Simulation summary

Calculations on Zn₂SnO₄ (P₄₁₂₂) with Ti at 3.1×10²¹ cm⁻³ on 25% of Sn sites (periodically repeated neutral dopants, lattice constants fixed at the undoped r2SCAN values, no SOC) with TASK on r²SCAN geometries (remark: not checked against measurements) yield an average energy of the next-to-lowest Ti d-derived level within the conduction band, referenced to the valence-band maximum of 6.10 eV, a bottom of the second-lowest Ti d level in the conduction band above the valence band edge of 5.42 eV, an upper edge of the second-lowest Ti d resonance in the conduction band relative to the VBM of 6.64 eV, an electron filling of the second-lowest Ti d-derived level in the conduction band of 0.0 % and a percentage of the second-lowest Ti d level in the conduction band residing on the Ti atom of 55 %.